Calculated properties

We ran PBEsol ΔSCF on r2SCAN+rVV10 geometries on a surface Mo atom (bonded to O and 10 Mo, and to Cl of the adsorbate; 1.1 Å below the adsorbate-free surface's top heavy atom; one of 3 alike) beside intact adsorbed WCl5 on Mo(110) with half a monolayer of O adsorbed at three-fold hollows in a (2×1) pattern (adsorbed at a surface density of 0.89 × 10¹⁴ per cm²) (remark: its lab check passed, but had no case like this; partly dissociated, with a bond stretched by over 18%; at best metastable, as a reacted form is lower) and found that its Mo 3d5/2 core-level binding energy relative to EF (calibrated against one experimental peak) is 228.04 eV and its Mo 3d5/2 core-level shift with respect to the substrate line is 0.14 eV.
When a Mo atom (in F5Mo; bonded to 5 F, and to O of the surface) of reacted MoF6 (split into F5Mo (on O and Sn) and F (on Sn)) on bare SnO2 rutile (110) surface (adsorbed at a surface density of 0.78 × 10¹⁴ per cm²) is calculated with HSE06 ΔSCF on r2SCAN+rVV10 geometries (remark: its lab check passed, but had no case like this; its calibration, in a metal, may not carry over; other products may be lower; less sure, as electrons probably drifted into a level that the hole pulls down; functionals disagree widely; less sure for a transition metal in a compound), the Mo 3d5/2 BE (vs. E_vac of the adsorbate-free surface, one-point calibration to experiment) is 241.90 eV.
We ran r2SCAN ΔSCF on r2SCAN+rVV10 geometries on a Mo atom (in Cl2MoO2; bonded to 2 O and 2 Cl, and to Cl of the surface) of reacted MoO2Cl2 (turned into Cl3MoO2 (with Cl from the slab, on Si)) on Cl/Si0.5Ge0.5(100)-(2×1) with two Cl per dimer, one on each atom (adsorbed at a surface density of 0.82 × 10¹⁴ per cm²) (remark: its lab check passed, but had no case like this; one random arrangement of the alloy; its calibration, in a metal, may not carry over; other products may be lower; less sure, as electrons probably drifted into a level that the hole pulls down; functionals disagree widely; less sure for a transition metal in a compound) and found that its Mo 3d5/2 BE (vs. E_vac of the adsorbate-free surface, one-point calibration to experiment) is 237.01 eV.
We ran r2SCAN ΔSCF on r2SCAN+rVV10 geometries on a Mo atom (bonded to 2 O and 2 Cl, and to O of the surface) of intact adsorbed MoO2Cl2 on hydroxylated (001) face of monoclinic-phase HfO2 bearing 7.6 bridging OH groups per square nanometer (adsorbed at a surface density of 0.95 × 10¹⁴ per cm²) (remark: its lab check passed, but had no case like this; its calibration, in a metal, may not carry over; less sure, as electrons probably drifted into a level that the hole pulls down; functionals disagree widely; less sure for a transition metal in a compound) and found that its Mo 3d5/2 BE (vs. E_vac of the adsorbate-free surface, one-point calibration to experiment) is 237.91 eV.
When a Mo atom (in Cl4Mo; bonded to 4 Cl, and to 3 Ti of the surface) of the adsorbed product of the step MoCl5 → MoCl4* + Cl* on pristine Ti(0001) (adsorbed at a surface density of 0.84 × 10¹⁴ per cm²) is calculated with PBEsol ΔSCF on r2SCAN+rVV10 geometries (remark: its lab check passed, but had no case like this; its calibration, in a metal, may not carry over; the product may have lower forms; less sure for a transition metal in a compound), the Mo 3d5/2 core-level binding energy relative to EF (calibrated against one experimental peak) is 227.38 eV.